- Sc3Pd2Al4 [C2/m]: r²SCAN bulk modulus K 104 GPa
- LaPd6Sb3 [P1]: r²SCAN D(E_F) with spin-orbit interaction 0.45 per eV per atom
- LuAl3C3 [P63/mmc]: r²SCAN V/N 12.1 Å^3/atom
- EuMn4Al8 [I4/mmm]: r²SCAN unsigned quadrupole coupling constant (QCC) of Mn 48.7 MHz, maximum manganese nuclear quadrupole resonance (NQR) frequency 14.5 MHz
- CoGa4 [R-3m]: r²SCAN average Bader charge of Co -0.60 e, average Bader charge of Ga 0.15 e
- ferroelectric KH2PO4: HSE06 calculated energy gap 7.42 eV; vs measured: KH2PO4 (I-42d): band gap 6.95 eV (298 K)
- CaMgAgGa2 [I-4m2]: r²SCAN reflection dip wavelength λ_dip 640 nm, reflectance at the local minimum of the reflection spectrum 55 %
- TiFe2Ni [P4/mmm]: r²SCAN reflection dip wavelength λ_dip 420 nm, reflectance at the local minimum of the reflection spectrum 53 %
- MnNi3Ge2 [P63/mmc]: r²SCAN interband contribution to ε_2 at 0.5 eV 49, interband contribution to ε_2 at 0.75 eV 28, interband contribution to ε_2 at 1 eV 31, interband contribution to ε_2 at 1.25 eV 36, interband contribution to ε_2 at 1.5 eV 24, interband contribution to ε_2 at 2 eV 17
- Ag2ZnF6 [P21/c]: r²SCAN electron effective mass along b 5.8 m0, m_e* (18° from [10−1]) 25 m0
- Ni2AlP [P21/c]: r²SCAN elastic modulus c11 217 GPa, elastic modulus c12 142 GPa, elastic modulus c13 134 GPa, elastic modulus c22 207 GPa, elastic modulus c23 113 GPa, elastic modulus c33 267 GPa
- LaNi3Ga [Imma]: r²SCAN DOS at E_F 0.53 per eV per atom
- CrRh2Ir5 [I4/mmm]: r²SCAN DOS at E_F 0.90 per eV per atom
- YbPd5Ga2 [I4/mmm]: r²SCAN worst-axis ρ_0λ 17.4 ×10⁻¹⁶ Ω m²
- Mo4AlGeC2 [P-6m2]: r²SCAN worst-axis ρ_0λ 45.3 ×10⁻¹⁶ Ω m²
- YPt2Sn [P21/m]: r²SCAN real part of the dielectric function at 633 nm -2.3, imaginary relative permittivity (2nk) at 633 nm 19
- CrTiF6 [C2/m]: r2SCAN+U minimum Cr–F interatomic distance 1.91 Å, minimum Ti–F interatomic distance 1.96 Å
- SrAlVO5 [C2/c]: HSE06 calculated energy gap 3.87 eV
- Ba3PdBi2 [Pnma]: r2SCAN shifted to the HSE06 gap + spin-orbit coupling long-wavelength refractive index 3.73, electronic contribution to the dielectric constant 13.9, RI at 589 nm 3.56, optical anisotropy Δn in the long-wavelength limit 0.300, refractive-index anisotropy at 589 nm 0.229, photon energy at which the direct absorption coefficient reaches 1 μm⁻¹ 0.53 eV
- MoPt9Zn2 [P4/mmm]: r²SCAN worst-axis ρ_0λ 24.9 ×10⁻¹⁶ Ω m², degree of transport spin polarisation 5 %
- BaSr9Ca2 [P4/mmm]: r²SCAN worst-axis ρ_0λ 47.5 ×10⁻¹⁶ Ω m², degree of transport spin polarisation 17 %
- CaLa2Zn9 [R-3m]: r²SCAN σ_abs/V for a small spherical nanoparticle in water at λ = 400–700 nm 16 μm²/μm³, σ_abs/V for a small spherical nanoparticle in water at λ = 700–1350 nm 3.9 μm²/μm³
- PbCo2(HPO4)(PO4)(OH)·H2O [P21/m]: r2SCAN+U Curie–Weiss temperature -5.5 K
- C2H7ClN4O4S [P-1]: r2SCAN+rVV10 shifted to the HSE06 gap n at 589 nm along the indicatrix axis 50° from the crystallographic c axis 1.56, n(589 nm) at 38° from the b axis 1.79, n at 589 nm along the indicatrix axis 41° from the crystallographic c axis 1.87